LDA predicts that wurtzite AlN with 8.33% Mg and 8.33% Zr on the cation sublattice ((0001)-oriented film at 0% biaxial strain, single Al$_{40}$Mg$_4$Zr$_4$N$_{48}$ special quasirandom structure) (remark: not checked against measurements) has a longitudinal sound speed along c at open circuit of 9.63 km/s.

PBEsol gives wurtzite-structure Al$_{0.75}$Sc$_{0.25}$N with 6.25% cation-site occupancy by silicon and 2.08% charge-compensating metal-site vacancies ((0001)-oriented film at 0% biaxial strain, single Al$_{32}$Sc$_{12}$Si$_3$N$_{48}$ special quasirandom structure) (remark: not checked against measurements) a longitudinal sound speed along c at open circuit of 8.89 km/s.

r2SCAN predicts that wurtzite GaN with 12.5% Mg and 12.5% Si on the cation sublattice (stress-free, Ga$_{36}$Mg$_6$Si$_6$N$_{48}$ SQS supercell, one configuration) (remark: not checked against measurements) has a longitudinal sound speed along c at open circuit of 8.32 km/s.

r2SCAN gives Al$_{0.83}$Sc$_{0.17}$N (wurtzite), La content 16.7% of cation sites (stress-free, Al$_{32}$Sc$_8$La$_8$N$_{48}$ SQS supercell, one configuration) a longitudinal sound speed along c at open circuit of 7.91 km/s.

PBEsol gives O-substituted wurtzite Al$_{0.75}$Sc$_{0.25}$N (anion-site fraction 6.25%) with compensating cation vacancies (cation-site fraction 2.08%) ((0001)-oriented film at +2% biaxial strain, single Al$_{35}$Sc$_{12}$N$_{45}$O$_3$ special quasirandom structure) (remark: not checked against measurements) a longitudinal sound speed along c at open circuit of 8.58 km/s.

r²SCAN+rVV10 gives wurtzite AlN with 8.33% Zn and 8.33% Zr on the cation sublattice ((0001)-oriented film at -2% biaxial strain, single Al$_{40}$Zn$_4$Zr$_4$N$_{48}$ special quasirandom structure) (remark: not checked against measurements) a longitudinal sound speed along c at open circuit of 10.07 km/s.

r²SCAN+rVV10 predicts that wurtzite Ga0.75Sc0.25N with Al on 8.33% of the cation sites (stress-free, one quasi-random Ga32Sc12Al4N48 cell) (remark: not checked against measurements) has a longitudinal sound speed along c at open circuit of 7.50 km/s.

r²SCAN+rVV10 predicts that wurtzite-structure Al$_{0.75}$Sc$_{0.25}$N with 6.25% cation-site occupancy by silicon and 2.08% charge-compensating metal-site vacancies (stress-free, Al$_{32}$Sc$_{12}$Si$_3$N$_{48}$ SQS supercell, one configuration) has a longitudinal sound speed along c at open circuit of 9.26 km/s.

PBEsol gives layer-ordered wurtzite AlN with Sc on 50% of cation sites, filling one basal plane after the next adjacent one (no external stress, supercell composition Al$_{24}$Sc$_{24}$N$_{48}$) a longitudinal sound speed along c at open circuit of 8.27 km/s.

r2SCAN gives wurtzite AlN with Yb on 16.7% of the cation sites (stress-free, one quasi-random Al40Yb8N48 cell) a longitudinal sound speed along c at open circuit of 8.22 km/s.

r²SCAN+rVV10 gives Al$_{0.67}$Sc$_{0.33}$N (wurtzite), Gd content 12.5% of cation sites (stress-free, Al$_{26}$Sc$_{16}$Gd$_6$N$_{48}$ SQS supercell, one configuration) a longitudinal sound speed along c at open circuit of 7.57 km/s.

PBEsol predicts that wurtzite GaN with 8.33% Ca and 8.33% Zr on the cation sublattice ((0001)-oriented film at +2% biaxial strain, single Ga$_{40}$Ca$_4$Zr$_4$N$_{48}$ special quasirandom structure) (remark: not checked against measurements) has a longitudinal sound speed along c at open circuit of 6.91 km/s.

LDA gives wurtzite-structure Al$_{0.67}$Sc$_{0.33}$N with 6.25% cation-site occupancy by silicon and 2.08% charge-compensating metal-site vacancies (stress-free, Al$_{28}$Sc$_{16}$Si$_3$N$_{48}$ SQS supercell, one configuration) a longitudinal sound speed along c at open circuit of 8.37 km/s.

r2SCAN gives AlN (wurtzite), Lu content 33.3% of cation sites ((0001)-oriented film at -2% biaxial strain, single Al$_{32}$Lu$_{16}$N$_{48}$ special quasirandom structure) (remark: not checked against measurements) a longitudinal sound speed along c at open circuit of 6.84 km/s.

r2SCAN gives layer-ordered wurtzite GaN with Sc on 25% of cation sites, filling one basal plane after the next adjacent one (no external stress, supercell composition Ga$_{36}$Sc$_{12}$N$_{48}$) (remark: not checked against measurements) a longitudinal sound speed along c at open circuit of 7.83 km/s.

r2SCAN gives Al$_{0.75}$Sc$_{0.25}$N (wurtzite), In content 16.7% of cation sites (stress-free, Al$_{28}$Sc$_{12}$In$_8$N$_{48}$ SQS supercell, one configuration) a longitudinal sound speed along c at open circuit of 8.22 km/s.